{"compound": "benzotriazole adsorbed on amorphous SiO2 with 2.1 OSiMe3 and 2.1 OH per nm²", "system": "non-dissociative adsorption, θ = 0.69 nm⁻²", "method": "r²SCAN+rVV10", "remark": "distant slab atoms move, so it may depend on the cell's size; one small patch, and a learned potential made the glass; the surface is metastable, as it has a lower form", "energy cost of deforming the surface to its adsorbed geometry [eV]": 0.11, "distortion energy of the adsorbate, E_dist,ads [eV]": 0.01, "interaction energy of adsorbate and substrate frozen in their adsorbed geometries [eV]": -1.01, "nonlocal vdW term of the adsorption energy [eV]": -0.49}